Simulation summary

We ran GGA-PBEsol on the (010) surface plane of Be3ZnSTeSe2 in Cm (15.2 Å film) and found that its ionization energy is 5.75 eV.
We ran GGA-PBEsol on a neutral Pt vacancy in RhPt in R-3m (32-atom cell, Pt-rich) and found that its formation energy is 1.47 eV.
When the (11-20) surface of InGaZnO4 in R3m (5.0 Å film) is calculated with GGA-PBEsol, the electron affinity χ is 4.74 eV.
When the (110) surface plane of Li2AuGa in F-43m (8.7 Å film) is calculated with r²SCAN, the N(E) within ~0.2 eV of E_F is 0.268 states/eV per atom.
When a neutral Sn vacancy in SnSi7 in P-43m (32-atom cell) is calculated with AM05 (remark: doubtful), the total spin magnetic moment of the cell is 0.225 μB and the largest atomic spin magnetic moment is 0.015 μB.
When the (001) surface plane of KVSe2 in C2/c (7.8 Å film) is calculated with SevenNet-l3i5 (machine-learned potential), the γ_surf is 0.43 J m-2.
When Zn3CdCl6Br2 in P3m1 is calculated with PBE+D3(BJ), the elastic tensor component C33 is 22.45 GPa, the elastic tensor component C44 is 5.05 GPa and the largest normal-mode wavenumber at the simulation cell's Brillouin-zone center is 258.1 1/cm.
We ran r²SCAN+SOC on a neutral Hf vacancy in Hf2Ta3C5 in Immm (30-atom cell) and found that its N(E) within ~0.4 eV of E_F is 0.234 states/eV per atom.